Computed values

Crystal	Symmetry	System	Theory	Remark	Result
Ti13Nb3	Amm2	tantalum atom occupying a titanium lattice site (Ta_Ti) (site 1 of 7), site fraction 1/26	HISS	-	density of states N(E) averaged over approximately E_F ± 0.4 eV 0.699 states/eV per atom
(010) CuBSSe surface	Cc	7.2 Å thick film	DFT-r2SCAN	-	surface energy γ 0.36 J m-2
NaLiH2S2	C2	-	DFT-HSE06	-	calculated largest eigenvalue gap in the neighborhood of the Fermi level 4.487 eV; calculated ε(lowest unoccupied) − ε(highest occupied) 4.487 eV
SrAl2H2	P-3m1	(11-20) surface, 11.3 Å film	vdW-DF-C09	doubtful: it includes the strain energy of another functional's geometry	surface energy γ 1.35 J m-2